First-principles data

GeO2 (space group R32) by PBEsol → computed smallest direct gap 3.125 eV; vs expt.: GeO2 (rutile, P42/mnm): band gap 4.68 eV
Pb₂ZrHfO₆ (space group R3m), -0.8% uniaxial strain along [0001] by HSE06@PBE → computed smallest direct gap 4.071 eV